Simulation summary

crystal; symmetry; system; theory; remark; result; observed
zinc carbodiimide; R-3m; -; r²SCAN; -; bulk modulus K 124 GPa; -
cubic potassium zinc trifluoride; -; -; r²SCAN; -; "mass density 4.05 g/cc; energy above the convex hull of competing phases -22 meV per atom; energy of cohesion 3.83 eV atom⁻¹"; density = 4.02 g/cm³ (perovskite)
perovskite LuGaO3; -; -; r²SCAN; -; calculated direct band gap 4.71 eV; -
AgCuHgSnSe4; I-4; (101) surface plane; r²SCAN; -; surface energy γ 0.28 J/m2; -
BaMg2P2; P-3m1; -; r²SCAN+rVV10; -; "shear modulus 42 GPa; elastic modulus 100 GPa"; -
Sr2AgScO4; P4/mmm; -; LDA; -; calculated direct band gap 1.98 eV; -
CuAlSeS; Cc; -; r²SCAN; -; "hydrogenic donor ionization energy E_D 39.8 meV; donor Bohr radius 21.5 angstrom; effective static dielectric constant seen by a point charge 8.4"; -
hafnium zirconium germanide Hf2ZrGe2; P4/mbm; -; r²SCAN; -; "mass density 10.40 g/cc; energy above the convex hull of competing phases 28 meV per atom; energy of cohesion 6.05 eV atom⁻¹; D(E_F) 0.68 per eV per atom"; -
Mg4CdSe5; P3m1; neutral Mg vacancy; r²SCAN+rVV10; unsure; vacancy-induced change in total magnetic moment 0.00 μB; -
Y-Fe-Al compound YFe5Al7; Imm2; -; r²SCAN; -; "root mean square Fermi velocity 3.66 10⁵ m/s; ħω_p,a 2.31 eV; ħω_p,b 2.90 eV; ω_p (E ∥ c) 3.75 eV"; -
B-phase vanadium(IV) oxide; -; -; r²SCAN+U; -; "mass density 4.03 g/cc; energy above the convex hull of competing phases 8 meV per atom; D(E_F) 0.25 per eV per atom"; density = 4.05 g/cm³ (VO2(B))
Y-Fe-Al compound YFeAl4; Pmma; -; r²SCAN; -; "mass density 4.08 g/cc; energy above the convex hull of competing phases 42 meV per atom; energy of cohesion 4.25 eV atom⁻¹; D(E_F) 0.37 per eV per atom"; -